{"compound": "Al-terminated CsCl-type NiAl(100) roughened by 0.5 monolayer of its own atoms on random lattice sites", "system": "mean of 2 samples, 131 Å² surface cell", "method": "r²SCAN + Boltzmann transport", "remark": "this method missed its lab check on pure metals", "surface diffuseness 1 − p (0 = fully specular)": 0.850, "(ρ − ρ_bulk)·d per surface of a thick film [μΩ cm nm]": 9.67}
{"compound": "fcc Cu(110) substrate with a thin melt-and-quench SiO2 coating", "system": "layer areal density 39 atoms/nm², average of 2 samples, 108 Å² in-plane cell", "method": "PBEsol + Boltzmann transport", "remark": "the same calculation in r2SCAN missed its lab check; a learned potential made the layer", "surface diffuseness 1 − p (0 = fully specular)": 0.354, "current-direction-averaged slope of film resistivity versus inverse thickness per surface, thick-film limit [μΩ cm nm]": 4.64, "surface-scattering contribution to the resistivity–thickness product per surface, thick-film limit, current along [1-10] [μΩ cm nm]": 4.43, "surface-scattering contribution to the resistivity–thickness product per surface, thick-film limit, current along [001] [μΩ cm nm]": 4.86}
{"compound": "fcc Rh(111) dosed at random with F to 8.0 atoms/nm² and then annealed", "system": "sample-averaged (N = 2), 100 Å² surface area per cell", "method": "r²SCAN + Boltzmann transport", "remark": "this method missed its lab check", "surface diffuseness 1 − p (0 = fully specular)": 0.915, "(ρ − ρ_bulk)·d per surface of a thick film [μΩ cm nm]": 4.74}
{"compound": "hexagonal close-packed Ru(0001) with one F adsorbate per cell", "system": "surface unit cell of area 101 Å²", "method": "r²SCAN + Boltzmann transport", "remark": "this method missed its lab check", "surface diffuseness 1 − p (0 = fully specular)": 0.151, "(ρ − ρ_bulk)·d per surface of a thick film [μΩ cm nm]": 1.08, "σd (diffuse scattering, per defect) [Å²]": 11.7, "Δ(ρd) at 1 defect/nm², relative to the clean surface [μΩ cm nm]": 0.84}
{"compound": "fcc Ir(100) dosed at random with C to 7.6 atoms/nm² and then annealed", "system": "sample-averaged (N = 2), 118 Å² surface area per cell", "method": "LAK + Boltzmann transport", "remark": "the same calculation in r2SCAN missed its lab check", "surface diffuseness 1 − p (0 = fully specular)": 0.685, "(ρ − ρ_bulk)·d per surface of a thick film [μΩ cm nm]": 5.14}
{"compound": "CsCl-type RhAl(110) with 8.0 C atoms per nm², deposited at random and annealed", "system": "mean of 2 samples, 100 Å² surface cell", "method": "LAK + Boltzmann transport", "remark": "the same calculation in r2SCAN missed its lab check on pure metals; a wider cell would probably scatter more", "surface diffuseness 1 − p (0 = fully specular)": 0.668, "current-direction-averaged slope of film resistivity versus inverse thickness per surface, thick-film limit [μΩ cm nm]": 19.56, "surface-scattering contribution to the resistivity–thickness product per surface, thick-film limit, current along [001] [μΩ cm nm]": 24.13, "surface-scattering contribution to the resistivity–thickness product per surface, thick-film limit, current along [1-10] [μΩ cm nm]": 15.12}
{"compound": "W(100) (bcc) + 8.1 at./nm² F (random deposition + anneal)", "system": "sample-averaged (N = 2), 161 Å² surface area per cell", "method": "PBEsol+SOC + Boltzmann transport", "remark": "the same calculation in r2SCAN missed its lab check; the bare face reconstructs in this cell", "surface diffuseness 1 − p (0 = fully specular)": 0.676, "(ρ − ρ_bulk)·d per surface of a thick film [μΩ cm nm]": 13.66}
{"compound": "ideal flat Cu-terminated CuAl(001) surface of the C2/m phase, free of adsorbates", "system": "cut with its top layer 1.33 Å above the next (Al/Cu) layer, primitive surface cell, cell with β = 125°", "method": "LAK + Boltzmann transport", "remark": "the same calculation in r2SCAN missed its lab check on pure metals", "surface diffuseness 1 − p (0 = fully specular)": 0.445, "current-direction-averaged slope of film resistivity versus inverse thickness per surface, thick-film limit [μΩ cm nm]": 10.45, "surface-scattering contribution to the resistivity–thickness product per surface, thick-film limit, current along [010] [μΩ cm nm]": 5.04, "surface-scattering contribution to the resistivity–thickness product per surface, thick-film limit, current along [100] [μΩ cm nm]": 15.90, "diffuse fraction (1 − p) for the unrelaxed atomic positions, 0 for mirror-like reflection": 0.438, "Δρ·d per surface, thick-film limit, p = 0 [μΩ cm nm]": 23.50}
{"compound": "Al-terminated θ-CuAl2(001) under a thin melt-quenched SiO2 layer", "system": "layer areal density 40 atoms/nm², average of 2 samples, 144 Å² in-plane cell", "method": "LAK + Boltzmann transport", "remark": "the same calculation in r2SCAN missed its lab check on pure metals; a learned potential made the layer", "surface diffuseness 1 − p (0 = fully specular)": 0.779, "(ρ − ρ_bulk)·d per surface of a thick film [μΩ cm nm]": 15.76}
{"compound": "Cl-adsorbed RuAl(100) (CsCl prototype, Al-terminated, one adsorbate atom per supercell)", "system": "surface unit cell of area 142 Å²", "method": "LAK + Boltzmann transport", "remark": "the same calculation in r2SCAN missed its lab check on pure metals; a wider cell would probably scatter more", "surface diffuseness 1 − p (0 = fully specular)": 0.022, "(ρ − ρ_bulk)·d per surface of a thick film [μΩ cm nm]": 0.18, "σd (diffuse scattering, per defect) [Å²]": 1.1, "Δ(ρd) at 1 defect/nm², relative to the clean surface [μΩ cm nm]": 0.09}
{"compound": "single Si atom adsorbed on the fcc Cu(100) surface in each periodic cell", "system": "surface unit cell of area 102 Å²", "method": "PBEsol + Boltzmann transport", "remark": "the same calculation in r2SCAN missed its lab check", "surface diffuseness 1 − p (0 = fully specular)": 0.510, "(ρ − ρ_bulk)·d per surface of a thick film [μΩ cm nm]": 5.85, "σd (diffuse scattering, per defect) [Å²]": 51.5, "Δ(ρd) at 1 defect/nm², relative to the clean surface [μΩ cm nm]": 5.91}
{"compound": "single C atom adsorbed on the fcc Al(111) surface in each periodic cell", "system": "surface unit cell of area 111 Å²", "method": "PBEsol + Boltzmann transport", "remark": "the same calculation in r2SCAN missed its lab check", "surface diffuseness 1 − p (0 = fully specular)": 0.660, "(ρ − ρ_bulk)·d per surface of a thick film [μΩ cm nm]": 5.89, "σd (diffuse scattering, per defect) [Å²]": 18.8, "Δ(ρd) at 1 defect/nm², relative to the clean surface [μΩ cm nm]": 1.68}
{"compound": "step-free, uncovered RuSi(110) surface (CsCl prototype)", "system": "primitive surface mesh", "method": "PBEsol + Boltzmann transport", "remark": "the same calculation in r2SCAN missed its lab check on pure metals", "surface diffuseness 1 − p (0 = fully specular)": 0.251, "current-direction-averaged slope of film resistivity versus inverse thickness per surface, thick-film limit [μΩ cm nm]": 7.79, "surface-scattering contribution to the resistivity–thickness product per surface, thick-film limit, current along [001] [μΩ cm nm]": 2.99, "surface-scattering contribution to the resistivity–thickness product per surface, thick-film limit, current along [1-10] [μΩ cm nm]": 12.53, "diffuse fraction (1 − p) for the unrelaxed atomic positions, 0 for mirror-like reflection": 0.337, "Δρ·d per surface, thick-film limit, p = 0 [μΩ cm nm]": 31.03}
{"compound": "Pd/Si-terminated Fe2P-type Pd2Si(0001) with one adsorbed N atom per cell", "system": "cut with its top layer 1.75 Å above the next (Pd/Si) layer, termination variant 1, 145 Å² surface cell", "method": "PBEsol + Boltzmann transport", "remark": "the same calculation in r2SCAN missed its lab check on pure metals", "surface diffuseness 1 − p (0 = fully specular)": 0.522, "(ρ − ρ_bulk)·d per surface of a thick film [μΩ cm nm]": 27.05, "σd (diffuse scattering, per defect) [Å²]": 66.8, "Δ(ρd) at 1 defect/nm², relative to the clean surface [μΩ cm nm]": 34.62}
{"compound": "CsCl-type IrAl(110) under a thin melt-quenched SiO2 layer deposited with about 4 extra O atoms per nm²", "system": "layer of 41 atoms per nm², mean of 2 samples, 101 Å² surface cell", "method": "LAK + Boltzmann transport", "remark": "the same calculation in r2SCAN missed its lab check on pure metals; a learned potential made the layer; a wider cell would probably scatter more", "surface diffuseness 1 − p (0 = fully specular)": 0.483, "current-direction-averaged slope of film resistivity versus inverse thickness per surface, thick-film limit [μΩ cm nm]": 23.58, "surface-scattering contribution to the resistivity–thickness product per surface, thick-film limit, current along [001] [μΩ cm nm]": 15.75, "surface-scattering contribution to the resistivity–thickness product per surface, thick-film limit, current along [1-10] [μΩ cm nm]": 31.67}
{"compound": "C1-structure CoSi2(100) with Si termination and one N adatom per simulation cell", "system": "surface unit cell of area 113 Å²", "method": "r²SCAN + Boltzmann transport", "remark": "this method missed its lab check on pure metals; the bare face reconstructs in this cell; includes a change of the whole surface's reconstruction", "surface diffuseness 1 − p (0 = fully specular)": 0.571, "(ρ − ρ_bulk)·d per surface of a thick film [μΩ cm nm]": 9.36, "σd (diffuse scattering, per defect) [Å²]": -7.1, "Δ(ρd) at 1 defect/nm², relative to the clean surface [μΩ cm nm]": -1.15}
{"compound": "Al-terminated D022 Al3Hf(001) with a flat, clean surface", "system": "primitive surface mesh", "method": "LAK + Boltzmann transport", "remark": "the same calculation in r2SCAN missed its lab check on pure metals", "surface diffuseness 1 − p (0 = fully specular)": 0.224, "(ρ − ρ_bulk)·d per surface of a thick film [μΩ cm nm]": 5.83, "diffuse fraction (1 − p) for the unrelaxed atomic positions, 0 for mirror-like reflection": 0.213, "Δρ·d per surface, thick-film limit, p = 0 [μΩ cm nm]": 25.98}
{"compound": "Ir-terminated IrAl(111) surface, CsCl structure type, atomically flat and clean", "system": "primitive surface mesh", "method": "LAK + Boltzmann transport", "remark": "the same calculation in r2SCAN missed its lab check on pure metals", "surface diffuseness 1 − p (0 = fully specular)": 0.704, "(ρ − ρ_bulk)·d per surface of a thick film [μΩ cm nm]": 34.37, "diffuse fraction (1 − p) for the unrelaxed atomic positions, 0 for mirror-like reflection": 0.703, "Δρ·d per surface, thick-film limit, p = 0 [μΩ cm nm]": 48.85}
{"compound": "D513 Cu2Al3(11-20) under a thin melt-quenched SiO2 layer", "system": "layer of 38 atoms per nm², mean of 2 samples, 142 Å² surface cell", "method": "r²SCAN + Boltzmann transport", "remark": "this method missed its lab check on pure metals; a learned potential made the layer; a wider cell would probably scatter more", "surface diffuseness 1 − p (0 = fully specular)": 0.836, "current-direction-averaged slope of film resistivity versus inverse thickness per surface, thick-film limit [μΩ cm nm]": 23.75, "surface-scattering contribution to the resistivity–thickness product per surface, thick-film limit, current along [0001] [μΩ cm nm]": 29.35, "surface-scattering contribution to the resistivity–thickness product per surface, thick-film limit, current along [1-100] [μΩ cm nm]": 18.10}
{"compound": "TiN/PtSi(010) interface with a thin melt-quenched TiN layer on MnP-type PtSi", "system": "layer areal density 43 atoms/nm², average of 2 samples, 134 Å² in-plane cell", "method": "r²SCAN + Boltzmann transport", "remark": "this method missed its lab check on pure metals; a learned potential made the layer; so thin a layer can crystallize, which makes the result depend on the cell", "surface diffuseness 1 − p (0 = fully specular)": 0.793, "current-direction-averaged slope of film resistivity versus inverse thickness per surface, thick-film limit [μΩ cm nm]": 23.09, "surface-scattering contribution to the resistivity–thickness product per surface, thick-film limit, current along [100] [μΩ cm nm]": 22.90, "surface-scattering contribution to the resistivity–thickness product per surface, thick-film limit, current along [001] [μΩ cm nm]": 23.28}
{"compound": "Al-terminated L12 Al3Sc(100) with 8.2 O atoms per nm², deposited at random and annealed", "system": "sample-averaged (N = 2), 134 Å² surface area per cell", "method": "PBEsol + Boltzmann transport", "remark": "the same calculation in r2SCAN missed its lab check on pure metals", "surface diffuseness 1 − p (0 = fully specular)": 0.749, "(ρ − ρ_bulk)·d per surface of a thick film [μΩ cm nm]": 19.93}
{"compound": "MnP-type NiSi(010) with surface roughness modeled by 0.75 monolayer of host atoms added at random lattice positions", "system": "sample-averaged (N = 2), 114 Å² surface area per cell", "method": "PBEsol + Boltzmann transport", "remark": "the same calculation in r2SCAN missed its lab check on pure metals", "surface diffuseness 1 − p (0 = fully specular)": 0.883, "current-direction-averaged slope of film resistivity versus inverse thickness per surface, thick-film limit [μΩ cm nm]": 19.20, "surface-scattering contribution to the resistivity–thickness product per surface, thick-film limit, current along [100] [μΩ cm nm]": 14.81, "surface-scattering contribution to the resistivity–thickness product per surface, thick-film limit, current along [001] [μΩ cm nm]": 23.60}
{"compound": "C49 TiSi2(001) with a flat, clean surface", "system": "primitive surface mesh", "method": "PBEsol + Boltzmann transport", "remark": "the same calculation in r2SCAN missed its lab check on pure metals", "surface diffuseness 1 − p (0 = fully specular)": 0.221, "current-direction-averaged slope of film resistivity versus inverse thickness per surface, thick-film limit [μΩ cm nm]": 13.40, "surface-scattering contribution to the resistivity–thickness product per surface, thick-film limit, current along [100] [μΩ cm nm]": 15.09, "surface-scattering contribution to the resistivity–thickness product per surface, thick-film limit, current along [010] [μΩ cm nm]": 11.70, "diffuse fraction (1 − p) for the unrelaxed atomic positions, 0 for mirror-like reflection": 0.205, "Δρ·d per surface, thick-film limit, p = 0 [μΩ cm nm]": 60.71}
{"compound": "F adatom on bcc Mo(111), one per surface cell", "system": "surface unit cell of area 155 Å²", "method": "PBEsol + Boltzmann transport", "remark": "the same calculation in r2SCAN missed its lab check", "surface diffuseness 1 − p (0 = fully specular)": 0.967, "(ρ − ρ_bulk)·d per surface of a thick film [μΩ cm nm]": 10.88, "σd (diffuse scattering, per defect) [Å²]": 1.9, "Δ(ρd) at 1 defect/nm², relative to the clean surface [μΩ cm nm]": 0.21}